Calculated properties

intermetallic Ba2Pd4ZnGa3 (P-4m2); r2SCAN; absorption of a small sphere in water (400 to 700 nm): 30 μm²/μm³; absorption of a small sphere in water (700 to 1350 nm): 5.1 μm²/μm³
intermetallic MgZr2Ga9 (P4/mmm); r2SCAN; absorption of a small sphere in water (400 to 700 nm): 9.5 μm²/μm³; absorption of a small sphere in water (700 to 1350 nm): 3.2 μm²/μm³
Sc5Se5S2 (C2/m); r2SCAN; absorption of a small sphere in water (400 to 700 nm): 3.9 μm²/μm³; absorption of a small sphere in water (700 to 1350 nm): 4.5 μm²/μm³
CsScCl3 (cesium scandium chloride) (P63/mmc); r2SCAN+rVV10; absorption of a small sphere in water (400 to 700 nm): 1.8 μm²/μm³; absorption of a small sphere in water (700 to 1350 nm): 17 μm²/μm³